First-principles data

compound  space group  case  functional  remark  result
Ba3Cu4P4  P-3m1  Sr substituting for Ba (site 2 of 2), 1 in 9  SevenNet-0 (machine-learned potential)  -  substitution energy -0.1 eV
CdI2  -  neutral vacant cadmium site (VCd) in a sheet, 36-atom cell  HSE12  doubtful: the run may have ended in a false, metastable or unconverged electronic or spin state  calculated largest spacing between adjacent energy levels near the Fermi level 2.122 eV; maximum spin magnetic moment on a single atom 0.219 μB
tetragonal PtCaGeSi2  I4mm, No. 107  -  r²SCAN  -  calculated band gap 0.0 eV
cubic Sn7Ru3  Im-3m, No. 229  substitutional aluminum impurity at the tin site (AlSn) (7-fold site), 1 in 28  r²SCAN  -  length of lattice vector a 9.381 Å; avg. dopant–NN distance (7 neighbors) 2.802 Å; volumetric strain based on volume per atom -0.754 %